First-principles data

r2SCAN+U+rVV10 gives RbPbTiCl6 (#1) a hole mass (at 4° from [01−1]) of 3.7 m_e, a hole mass (at 9° from the normal to the bc plane) of 16 m_e and a hole mass (at 9° from [011]) of 34 m_e.
r2SCAN+rVV10 gives C3H6N8O3 (#14) a hole mass (at 2° from the normal to the bc plane) of 4.1 m_e, a hole mass (at 2° from c) of 8.8 m_e and a hole mass (along b) of 18 m_e.
r2SCAN+rVV10 gives SrAl2Te2Se2 (Cccm) a hole mass (along b) of 0.33 m_e, a hole mass (along a) of 1.0 m_e and a hole mass (along c) of 1.9 m_e.
r²SCAN predicts that RbEu(SeO4)2 (C2/m) has a hole mass (along b) of 7.4 m_e and a hole mass (at 3° from a) of 7.8 m_e.
r2SCAN+rVV10 gives PtSO4 (#72) a hole mass (along a) of 1.6 m_e, a hole mass (along c) of 3.0 m_e and a hole mass (along b) of 4.3 m_e.
r2SCAN+rVV10 predicts that Rb2HgI2F2 (#139) has a hole mass (in the ab plane) of 2.4 m_e and a hole mass (along c) of 9.7 m_e.
r²SCAN gives Cs2Cu(CO3)2 (Fdd2) a hole mass (along a) of 5.2 m_e, a hole mass (along b) of 5.3 m_e and a hole mass (along c) of 19 m_e.
r²SCAN predicts that CaAu2F8 (I422) has a hole mass (in the ab plane) of 3.0 m_e and a hole mass (along c) of 3.4 m_e.
r2SCAN+rVV10 predicts that K2Sc2PuS6 (#12) has a hole mass (along b) of 0.77 m_e, a hole mass (along a) of 1.1 m_e and a hole mass (normal to the ab plane) of 19 m_e.
r²SCAN predicts that ordered Ba1.75Sr1.25MoN4 (#4) has a hole mass (at 6° from the normal to the bc plane) of 4.5 m_e, a hole mass (at 6° from c) of 9.2 m_e and a hole mass (along b) of 13 m_e.
r2SCAN+rVV10 gives SrCuPS4 (#82) a hole mass (in the ab plane) of 5.7 m_e and a hole mass (along c) of 3.1 m_e.
r2SCAN+rVV10 gives Rb3Ag2PuCl9 (#12) a hole mass (normal to the bc plane) of 2.2 m_e, a hole mass (along b) of 8.2 m_e and a hole mass (along c) of 13 m_e.